First-principles data

We ran LDA on the Sc-Co-Pd-Zn compound Sc<sub>4</sub>CoPd<sub>2</sub>Zn in R-3m, No. 166 (remark: doubtful: it includes the strain energy of another functional's geometry) and found that its formation energy is -0.63 eV atom⁻¹. When gold aluminum oxide (AuAlO<sub>2</sub>) in I-42d, No. 122 is calculated with MACE-MPA-0 (machine-learned potential), the formation energy is -1.68 eV atom⁻¹. We ran PET-OMat-S (machine-learned potential) on ordered In<sub>0.5</sub>Al<sub>0.5</sub>P in P3m1, No. 156 and found that its formation energy is -0.40 eV atom⁻¹. We ran r2SCAN on the Cu-In-Sn compound Cu<sub>12</sub>InSn<sub>2</sub> in I4/m, No. 87 and found that its formation energy is 0.03 eV atom⁻¹. When yttrium gallium bromide (YGaBr<sub>6</sub>) in Fm-3m, No. 225 is calculated with LDA, the formation energy is -1.40 eV atom⁻¹. We ran MS2 on ZnAl<sub>4</sub>As<sub>4</sub>S in R3m, No. 160 (remark: doubtful: it includes the strain energy of another functional's geometry) and found that its formation energy is -0.63 eV atom⁻¹. When AgPO<sub>3</sub> in R-3, No. 148 is calculated with LDA, the formation energy is -1.75 eV atom⁻¹. When Ir2Co8Ni in C2/m is calculated with r2SCAN, the formation energy is 0.01 eV atom⁻¹. When SrMoS3 in Pm-3m is calculated with AM05, the formation energy is -0.93 eV atom⁻¹. When ScTiMn<sub>2</sub>Cu<sub>8</sub>Ga<sub>4</sub> in I4/mmm, No. 139 is calculated with PET-OMat-S (machine-learned potential), the formation energy is -0.17 eV atom⁻¹. When PdSe<sub>2</sub>Br<sub>6</sub> in P-1, No. 2 is calculated with rSCAN (remark: doubtful: it includes the strain energy of another functional's geometry), the formation energy is -0.37 eV atom⁻¹. When Sr<sub>2</sub>B<sub>2</sub>SiO<sub>7</sub> in P-42<sub>1</sub>m, No. 113 is calculated with PBEsol, the formation energy is -2.90 eV atom⁻¹. We ran HSE06 on lithium barium niobium oxide (LiBa<sub>4</sub>Nb<sub>3</sub>O<sub>12</sub>) in Im-3m, No. 229 and found that its formation energy is -2.99 eV atom⁻¹. We ran SG4 on Hf<sub>3</sub>S<sub>5</sub>Te in P31m, No. 157 (remark: doubtful: it includes the strain energy of another functional's geometry) and found that its formation energy is -1.42 eV atom⁻¹. When aluminum vanadium chromium nitride (Al<sub>2</sub>VCr<sub>2</sub>N<sub>5</sub>) in R3m, No. 160 is calculated with r2SCAN (remark: doubtful: it includes the strain energy of another functional's geometry), the formation energy is -1.13 eV atom⁻¹. When YIn3AlN5 in R3m is calculated with r2SCAN+D3(BJ)-ATM, the formation energy is -0.63 eV atom⁻¹. We ran rev-vdW-DF2 on indium niobium sulfide (InNbS<sub>3</sub>) in P2<sub>1</sub>/m, No. 11 and found that its formation energy is -0.89 eV atom⁻¹. When the Ti-Ni-Ga compound TiNi<sub>4</sub>Ga<sub>3</sub> in I4/mmm, No. 139 is calculated with BEEF-vdW, the formation energy is -0.45 eV atom⁻¹. We ran RPA@r2SCAN on potassium tin hydride (KSnH) in P2<sub>1</sub>/m, No. 11 (remark: doubtful: it includes the strain energy of another functional's geometry) and found that its formation energy is -0.23 eV atom⁻¹. When Hf3Pt4Ge4 in Immm is calculated with rSCAN (remark: doubtful: it includes the strain energy of another functional's geometry), the formation energy is -0.76 eV atom⁻¹. We ran PBEsol on LaY<sub>2</sub>RhPd<sub>2</sub>Ge<sub>3</sub> in Amm2, No. 38 and found that its formation energy is -0.94 eV atom⁻¹. We ran PBEsol on the U-Fe-Ga compound U<sub>2</sub>Fe<sub>2</sub>Ga in P4/mbm, No. 127 and found that its formation energy is -0.18 eV atom⁻¹. When Rb<sub>2</sub>Na<sub>2</sub>AuBr<sub>2</sub>Cl in P2/m, No. 10 is calculated with PBEsol, the formation energy is -1.29 eV atom⁻¹. We ran rev-vdW-DF2 on LaFBr<sub>2</sub> in P6<sub>3</sub>/mmc, No. 194 and found that its formation energy is -3.00 eV atom⁻¹. When scandium manganese boride (ScMn<sub>2</sub>B<sub>6</sub>) in Immm, No. 71 is calculated with r2SCAN, the formation energy is -0.49 eV atom⁻¹. We ran r2SCAN on TaCuAgAl in F-43m and found that its formation energy is 0.24 eV atom⁻¹. When Ga<sub>2</sub>InB<sub>2</sub>As<sub>5</sub> in Imm2, No. 44 is calculated with MACE-MPA-0 (machine-learned potential), the formation energy is 0.01 eV atom⁻¹. We ran r2SCAN-L on Sc<sub>4</sub>PAsSb<sub>2</sub> in P2/m, No. 10 (remark: doubtful: it includes the strain energy of another functional's geometry) and found that its formation energy is -1.29 eV atom⁻¹. We ran LDA on beryllium cadmium telluride (BeCd<sub>6</sub>Te<sub>7</sub>) in R3, No. 146 (remark: doubtful: it includes the strain energy of another functional's geometry) and found that its formation energy is -0.32 eV atom⁻¹. When Cd<sub>5</sub>HgSSe<sub>5</sub> in P3m1, No. 156 is calculated with r2SCAN, the formation energy is -0.66 eV atom⁻¹. We ran rev-vdW-DF2 on MgIn2SnO6 in P-3m1 and found that its formation energy is -1.79 eV atom⁻¹. We ran HSE06 on magnesium cadmium zinc oxide (MgCdZn<sub>2</sub>O<sub>4</sub>) in I-42m, No. 121 (remark: doubtful: it includes the strain energy of another functional's geometry) and found that its formation energy is -1.70 eV atom⁻¹.